Compound & Space group & Theory & B$_0$ [GPa] & expt. \\
\hline
As3 Ga2 In4 P3 & Cm, monoclinic & PET-OMAD-S (machine-learned potential) & 61 & - \\
GeNiSi & F-43m & GGA-PBEsol & 138 & - \\
wurtzite InSb & P6$_3$mc, hexagonal & BLYP & 29 & InSb (zincblende, F-43m): bulk modulus 47 GPa \\
Hf1 Li5 P3 & C2/c, monoclinic & PET-OMat-S (machine-learned potential) & 46 & - \\
Al3 As7 Ga4 & R3m, rhombohedral & GFN1-xTB (tight binding) & 60 & - \\
Al1 B1 P1 Sb1 & R3m, rhombohedral & GGA-PBE & 85 & - \\
Al4 Co3 Ni4 & P3m1, trigonal & MACE-MPA-0 (machine-learned potential) & 160 & - \\
Nb & - & revPBE & 167 & bulk modulus 169 GPa (298 K, isothermal, ultrasonic) \\
Al1 As3 B2 & P3m1, trigonal & r²SCAN & 105 & - \\
AlB2-type HfB2 & P6/mmm & r²SCAN & 262 & bulk modulus 222 GPa \\
Cs1 F2 I1 Pb1 & P4/mmm, tetragonal & SevenNet-l3i5 (machine-learned potential) & 25 & - \\
Mg1 Se3 Te3 Zn5 & P3m1, trigonal & PET-OMat-S (machine-learned potential) & 45 & - \\